InGaZnO4 in the amorphous phase, O atom (bonded to 1 In and 2 Zn; 3.81 Å from the defect) at interstitial H (charge +1; as a hydroxyl; nearest metals Ga at 2.3 Å, In at 2.7 Å, In at 2.8 Å, Ga at 2.8 Å and In at 3.0 Å) by HSE06 on r²SCAN geometries (remark: such values missed their lab check; a learned potential made the glass) -> C_Q(¹⁷O) 5.22 MHz